Computed values

r²SCAN with HSE06 band edges predicts that the selenium vacancy in Al4 C2 S1 Se1 [I$\bar{4}$] (remark: further charges may be stable) has an E$_{ZPL}$ (hole capture, initial charge +1) of 1.31 eV, a structural relaxation energy after a defect of charge +1 captures a hole of 0.60 eV, a ⟨ħω⟩ (h⁺ capture, initial q = +1) of 42 meV, a lower bound on the Huang–Rhys factor S for hole capture in charge state +1 of 14.3, a classical hole capture barrier (q = +1) of 0.21 eV and a luminescence peak if a centre of charge +1 captures a hole radiatively of 0.71 eV.
HSE06 hybrid DFT predicts that a phosphorus-on-gallium antisite in CuAu-type InGaP$_2$ has an E$_{ZPL}$ (hole capture, initial charge +1) of 0.97 eV, a structural relaxation energy after a defect of charge +1 captures a hole of 0.40 eV, a ⟨ħω⟩ (h⁺ capture, initial q = +1) of 34 meV, a lower bound on the Huang–Rhys factor S for hole capture in charge state +1 of 11.9, a classical hole capture barrier (q = +1) of 0.20 eV and a luminescence peak if a centre of charge +1 captures a hole radiatively of 0.57 eV.
r²SCAN with HSE06 band edges predicts that the magnesium vacancy in In1 Mg2 N4 P1 [Pmn2$_1$] has a ZPL (e⁻ capture at q = -1) of 1.47 eV, a reorganisation energy λ for electron capture by a centre of charge -1 of 0.74 eV, a ⟨ħω⟩ (e⁻ capture, initial q = -1) of 75 meV, a Huang–Rhys factor S (lower bound, electron capture, q = -1) of 9.8, a classical barrier for electron capture by multiphonon emission at a center of charge -1 of 0.18 eV and an emission maximum assuming radiative electron capture by a center of charge -1 of 0.74 eV.
r²SCAN with HSE06 band edges predicts that a nitrogen dopant on an antimony site in Ga1 Ni2 Sb1 Ti2 [I$\bar{4}$2d] (remark: further charges may be stable) has an E$_{ZPL}$ (hole capture, initial charge -1) of 0.51 eV, a structural relaxation energy after a defect of charge -1 captures a hole of 0.13 eV, a ⟨ħω⟩ (h⁺ capture, initial q = -1) of 25 meV, a classical hole capture barrier (q = -1) of 0.26 eV, a luminescence peak if a centre of charge -1 captures a hole radiatively of 0.38 eV and an emission linewidth at 300 K for hole capture by the -1 charge state of 0.20 eV.